Task: estimate the HSE06 (VASP, unrelaxed) result for a substitutional gallium impurity at the a-Ti$_{0.33}$(Si,Ge)0.67-on-Si$_{0.5}$Ge$_{0.5}$ contact (sample 4, atomic plane 3, Si site 2, first shell of 1 Ge and 3 Si).
Answer: segregation energy E$_{seg}$ from the bulk -0.709 eV and shift in the Schottky barrier for electrons 0.609 eV

Task: estimate the PET-MAD (a learned potential, unrelaxed) result for B substituting for Si in the amorphous Ti$_{0.50}$(Si,Ge)0.50 film of a contact to Si$_{0.5}$Ge$_{0.5}$ (sample 12, site 9, 5 Ti and 1 Si neighbors).
Answer: segregation energy E$_{seg}$ from the bulk 0.156 eV